First-principles data

| Compound | Space group | Method | Result |
|---|---|---|---|
| tetragonal Sb2 Ti1 | I4/mmm | MS1 | DOS within ~0.2 eV of E_F 0.610 states/eV per atom; average band velocity magnitude at E_F 5.529 10⁵ m/s |
| orthorhombic BeSiN2 | Pna21 | DFT-r2SCAN | formation energy from the elements -1.40 eV atom⁻¹ |